Simulation summary

RPBE predicts that a Si dangling bond (backed by three C) near the interface of SiO2 on the polar faces of 4H-SiC (0.8 Å into the 4H-SiC from interface 1, the Si face, (0001), of 4H-SiC against SiO2, total charge 0, reaction: Si• + HCl → Si-Cl + H) (remark: one path at one site in one model; the released atom ends up bonded, not free; the reactants have a lower arrangement; not checked against measurements) has an energy of the initial state with respect to the neutral dangling bond plus free HCl of 1.44 eV. r2SCAN predicts that a Si dangling bond (backed by two Ge and one Si) near the interface of HfO2/SiO2 on Si0.75Ge0.25(001) strained to Si (0.6 Å into the Si0.75Ge0.25 from interface 4, the lower (001) face of Si0.75Ge0.25 against SiO2, total charge 0, reaction: Si• + HCl → Si-Cl + H) (remark: one path at one site in one model; the released atom ends up bonded, not free; not checked against measurements) has an energy of the initial state with respect to the neutral dangling bond plus free HCl of 1.13 eV, an EFS relative to neutral DB + HCl(g) of 0.69 eV and a reaction energy at infinite separation of reactants and products of 1.37 eV.